Simulation summary

| formula | case | method | remark | result |
|---|---|---|---|---|
| otherwise H-terminated Si(001)-2×1 | band of the umbrella of GeH3 bonded to Si (2 modes per cell) at the reacting site after the step Ge2H6(g) → GeH3* + GeH3* (at the two atoms of one dimer (bare Si and bare Si)), supercell cross-section 2.4 nm² | r²SCAN+rVV10 | not checked against measurements; this method's intensities are noisy on Si and Ge, and weak ones by twofold or more; the product may have lower forms | infrared intensity per cell for polarization perpendicular to the surface 160 km/mol |
| amorphous oxide with a metal composition of In:Ga:Zn = 4:2:3 | In atom (bonded to 6 O; 3.79 Å from the defect) at an O vacancy (charge 0; the missing O was bonded to 1 In, 1 Ga and 1 Zn; nearest metals Ga at 1.5 Å, Zn at 1.6 Å, In at 2.1 Å, In at 3.2 Å and In at 3.4 Å) | LAK on r²SCAN geometries | such values missed their lab check, which had only other elements; a learned potential made the glass | ¹¹⁵In quadrupole coupling C_Q (eQV_zz/h) 134 MHz |
| amorphous oxide with a metal composition of In:Ga:Zn = 1:4:1 | O atom (bonded to 3 Ga and 1 Zn; 2.92 Å from the defect) at an O vacancy (charge 0; the missing O was bonded to 1 In and 2 Ga; nearest metals Ga at 1.3 Å, Ga at 1.7 Å, In at 2.5 Å, Ga at 3.1 Å and Ga at 3.4 Å) | LAK on r²SCAN geometries | such values missed their lab check; a learned potential made the glass | C_Q (e²qQ/h) of ¹⁷O 2.53 MHz |
| outward N diffusion at NiSi(111) (Ni/Si termination) | axes b < a < c, the most weakly bound atom of an adsorbed layer of 5.2 N atoms/nm² (4 per cell), with the others left on the surface, from its most stable site up to 2.15 Å deep to that on the surface | rev-vdW-DF2 + harmonic transition-state theory | not checked against measurements; the layer reconstructs the surface, and other reconstructions may be lower | common logarithm of the first-order rate constant (s⁻¹) at 200 °C 8.5; common logarithm of the first-order rate constant (s⁻¹) at 300 °C 9.3; common logarithm of the first-order rate constant (s⁻¹) at 400 °C 9.8 |
| TiS⁺ → S⁺ + Ti (gas phase) | - | ωB97M-V//ωB97X-D3(BJ) | not checked against measurements; a ground state's spin is unsure | fragmentation energy at 0 K 7.74 eV |
| gas-phase reaction Ti(iPr)Cl3 → TiHCl3 + propene | - | ωB97M(2)//PBE0-D3(BJ) | not checked against measurements; the saddle lies below the separated products | single-step enthalpy barrier at 298 K 135.6 kJ/mol |
| OH-terminated amorphous SiO2 (4.1 OH nm⁻²) | reaction O-H* + Ru(tmm)(CO)3 → O-Ru(CO)3(tmm·H)* (Ru(tmm)(CO)3 = tricarbonyl(trimethylenemethane)ruthenium) at a full inhibitor layer of trimethoxy(phenyl)silane (bound by SiPh(OMe)3 + H* → SiC8H11O2* + CH4O; 2.1 per nm²), less one molecule per cell,, 10 Pa gas pressure, 1.45 nm² cell | transition-state theory on r²SCAN+rVV10 | not checked against measurements; from a constrained structure, not a true saddle; one patch of a glass that a learned potential made; the reference layer relaxed to a lower form; the slab has a lower form; with estimated vibrations | Arrhenius activation energy of the reaction from the adsorbed state at 250 °C 1.55 eV; log10 of the first-order pre-exponential factor for reaction of the adsorbed species in s⁻¹ at 250 °C 11.9; log10 k_fwd (k_fwd in s⁻¹, adsorbed reactant) at 250 °C -3.0; decadic logarithm of the reverse reaction rate constant, k in s⁻¹, at 250 °C -0.6; log10 of forward reaction events per site per second at 250 °C, disregarding the reverse reaction -9.9 |
| ionizing collision of an electron with a free PI molecule yielding P + I⁺ + 2e | - | B2GP-PLYP-D3(BJ)//ωB97X-D3(BJ) | not checked against measurements | thermochemical threshold at 0 K 12.39 eV |
| gas-phase dissociative ionization e⁻ + Ge(allyl)Cl3 → GeCl3 + allyl⁺ + 2 e⁻ | - | PBE0-D3(BJ)//ωB97X-D3(BJ) | not checked against measurements | thermochemical threshold at 0 K 10.73 eV |
| a-SiN:H with 20 at.% H (Si44N62H26 model) | reaction Si-H + HF → Si-F + H2 of one molecule with one Si-H bond, at one 1.47 Å bond picked as typical, with the attacked Si bonded to H at 1.47, N at 1.74, N at 1.75 and N at 1.77 Å, and the leaving H to 1 Si, at the transition state | r²SCAN+rVV10 | the glass is a bond-switching model | Bader charge on the attacked Si atom 3.05 e; net atomic charge of the leaving H from Bader analysis -0.34 e; Bader charge of the molecule-derived F -0.79 e; AIM charge on the hydrogen atom being transferred 0.28 e |
| Cu2O(100) with 5.6 bridging OH/nm² (model of native copper oxide) | reaction pyridine → C5H4N* + H* (by C-H scission), simulation cell cross-section 1.43 nm² | HSE06-D3(BJ)//r²SCAN+rVV10 | not checked against measurements | energy of the adsorbed products relative to the separated reactants, with surface annealing -0.35 eV |
| free-standing ZrO2 slab (parent phase: antipolar orthorhombic Pbca, orientation: (211), cation layers: 5) | indexed with a = 10.1 Å, b = 5.3 Å, c = 5.1 Å, coverage of 4 H2O per 91 Å² on each surface | LDA on r²SCAN+rVV10 geometries | not checked against measurements; sensitive to the arrangement of H | unsigned vacuum potential jump ΔV_vac between opposite faces 0.00 eV |
| Ti-site-substituted BaTiO3 in the perovskite structure (2 Zr per 8 f.u.) | one quasi-random cell, stress-free, space group Cm, pseudocubic axes a ≤ b ≤ c, single domain at 0 K and fixed strain | DFT (PBEsol) | the same calculation in r2SCAN+rVV10 missed its lab check; the cell is polar, so this may be a frozen ferroelectric's response | average static dielectric constant 44.3; static κ along the a axis 52.3; b-axis static dielectric constant 52.3; c-axis static dielectric constant 28.5 |
| the reaction Co(acac)2(g) + 11 H2(g) → Co(s) + 2 CH3CHCH2(g) + 4 CH4(g) + 4 H2O(g) | acac: acetylacetonate | ωB97M(2) with measured sublimation enthalpies | the same calculation in ωB97M-V missed its lab check | ΔHr at 298 K -4.91 eV |
| OH-terminated amorphous HfO2 (6.7 OH nm⁻²) | reaction O-H* + Hf(MeCp)2Me2 → O-Hf(MeCp)2Me* + CH4 (Hf(MeCp)2Me2 = dimethylbis(methylcyclopentadienyl)hafnium) at a full inhibitor layer of butanethiol (bound by BuSH + OH* → C4H9S* + H2O; 3.3 per nm²), simulation cell cross-section 1.19 nm² | optB88-vdW//r²SCAN+rVV10 | not checked against measurements; a surface atom is drawn up, over an unknown barrier; one patch of a glass that a learned potential made | final-state energy with products adsorbed, relative to reactants at infinite separation -0.78 eV; overall energy change of reaction from isolated reactants to isolated products -1.19 eV |
| NH2-covered Ir(111) | cell cross-section 1.03 nm^2 | r²SCAN+rVV10//rev-vdW-DF2 | lies above a mixture of thinner and denser layers in rev-vdW-DF2 | integral formation energy per adsorbate at 12.6 nm⁻², NH3(g)/H2(g) references 0.01 eV; integral formation energy per adsorbate at 13.6 nm⁻², NH3(g)/H2(g) references 0.12 eV |